Simulation summary

Within DFT-LDA, Mn replacing Hg in Cu2HgSnTe4 (I-42m) (1 of 4 replaced) is found to have a net magnetic moment of the simulation cell (spin only) of 4.96 μB and a maximum local spin moment of 4.605 μB.
A neutral Zn antisite on the Si site in Y3PdZn3Si2 (P31m) (27-atom supercell, elemental reference states) was studied in HSE06 hybrid DFT (remark: doubtful: it includes the strain energy of another functional's geometry), where its formation energy E_f equals 1.23 eV.